Computed values

[LDA] BaMgCd [P-6m2], on the lattice of BaMgAg: mean density of states in a window of roughly ±0.2 eV centred on EF = 1.060 states/eV per atom, avg. Fermi velocity vF = 3.545 10⁵ m/s
[r2SCAN] Ta₃Mo [Immm]: mean density of states in a window of roughly ±0.2 eV centred on EF = 0.886 states/eV per atom, avg. Fermi velocity vF = 4.843 10⁵ m/s
[r2SCAN-L] TaVGa [Imma], +0.5% (100) biaxial strain: mean density of states in a window of roughly ±0.2 eV centred on EF = 0.725 states/eV per atom
[r2SCAN+rVV10] La₃CoSn [Pm-3m], -1.6% (111) biaxial strain: mean density of states in a window of roughly ±0.2 eV centred on EF = 0.672 states/eV per atom
[r2SCAN] MoB₃ [R-3m], +0.8% (0001) biaxial strain: mean density of states in a window of roughly ±0.2 eV centred on EF = 0.114 states/eV per atom, strain energy = 2.234 meV/atom, mean in-plane stress (negative in compression) = 4.828 GPa
[PBEsol+D3(BJ)] SrPbP [P4/nmm], pressure: 1.5 GPa: mean density of states in a window of roughly ±0.2 eV centred on EF = 0.260 states/eV per atom
[r2SCAN] Ti₂Se [P6₃/mmc], (0001)-plane biaxial strain: -3.6%, cell clamped out of plane: mean density of states in a window of roughly ±0.2 eV centred on EF = 0.509 states/eV per atom, strain energy = 38.43 meV/atom, mean in-plane stress (negative in compression) = -10.63 GPa
[r2SCAN] MnAlPb [I4mm] (remark: doubtful: it relaxed to a cell whose proportions differ from the given one's by over 8%): mean density of states in a window of roughly ±0.2 eV centred on EF = 0.359 states/eV per atom, avg. Fermi velocity vF = 8.758 10⁵ m/s, spin polarisation of the electronic states near the Fermi level = 5.66 %, maximum spin magnetic moment on a single atom = 3.873 Bohr magnetons